formula  space group  method  result
SrLa3Ru  Cmmm  r2SCAN  absorptive part of the interband relative permittivity at 3 eV 11; absorptive part of the interband relative permittivity at 5 eV 3.8
Y2IrZn  Fm-3m  r2SCAN  incompressibility 101 GPa
Mg2Ir2Ga  Immm  r2SCAN  magnitude of the Ga quadrupole coupling constant 77.9 MHz; highest pure quadrupole resonance frequency of gallium 40.9 MHz
NaTlGeCl4  P21/m  r2SCAN+rVV10  electric field gradient (EFG) Vzz at sodium nuclei -0.84 ×10²¹ V/m²; η of the EFG at Na 0.30; magnitude of the Na quadrupole coupling constant 2.10 MHz; highest pure quadrupole resonance frequency of sodium 1.07 MHz; electric field gradient (EFG) Vzz at thallium nuclei -22.0 ×10²¹ V/m²; η of the EFG at Tl 0.30